Computed values

Rb3LuCl6 (Fm-3m) by PBE -> volume 37 Å³ per atom
divanadium hydride (C2/m, no. 12) by PBE -> formation energy -0.1 eV per atom
LaCaIO6 (P-31c, no. 163) by PBE -> calculated least direct gap 2.51 eV
TiNaNSe (Pmmn, no. 59) by r2SCAN -> magnetic moment 0.0 μB per atom
V2PO4N (Fdd2, no. 43) by a study of an altermagnet's splitting in HSE06 (with r2SCAN+rVV10's k-mesh correction) (remark: from a coarse k-mesh) -> mean altermagnetic splitting in HSE06 0.017 eV
Fe2O5P (I4_1md, no. 109) by HSE06 -> magnetic moment 0.0 μB per atom
GdBO3 (P21/c) by r2SCAN -> formation energy -3.3 eV per atom
Tl2CdGeTe4 (I-42m) by r2SCAN+rVV10 -> formation energy -0.3 eV per atom